formula  symmetry  theory  result
rhombohedral ordered BiSb0.5As0.5  R3m, #160  r2SCAN+rVV10  vertical distance between the top and bottom atoms of a layer 5.53 Å; single-layer strain on separation from the parent crystal -0.8 %; center-to-center distance between adjacent layers in the bulk 8.38 Å; min. interlayer contact length 3.80 Å
rhombohedral Zn2Ca2SrSi2  R-3m, #166  r2SCAN+rVV10  vertical distance between the top and bottom atoms of a layer 8.39 Å; single-layer strain on separation from the parent crystal 0.3 %; center-to-center distance between adjacent layers in the bulk 11.96 Å; min. interlayer contact length 4.19 Å
SiSe2  P21/c  r2SCAN+rVV10  vertical distance between the top and bottom atoms of a layer 3.40 Å; center-to-center distance between adjacent layers in the bulk 6.29 Å; min. interlayer contact length 3.84 Å
orthorhombic NiSr3  Cmcm, #63  r2SCAN+rVV10  vertical distance between the top and bottom atoms of a layer 4.33 Å; center-to-center distance between adjacent layers in the bulk 6.97 Å; min. interlayer contact length 4.34 Å